* Si2C2H3Cl5 (space group P-1, triclinic): r²SCAN+rVV10 shifted to the HSE06 gap 589 nm refractive index along an indicatrix axis inclined at 26° to b 1.69, index of refraction at 589 nm along a principal axis tilted 37° from a 1.73, refractive index at 589 nm at 48° to the c axis 1.77